NiCo2W [P4/mmm], neutral W on the Ni site, 32-atom cell by DFT-r2SCAN => average outward relaxation of the first-neighbor shell around the defect 0.053 Å, maximum change in position of a host atom 0.059 Å
Be2SrPAs [I4mm], neutral vacancy on the Be sublattice, 25-atom cell by DFT-r2SCAN => average outward relaxation of the first-neighbor shell around the defect 0.034 Å, maximum change in position of a host atom 0.121 Å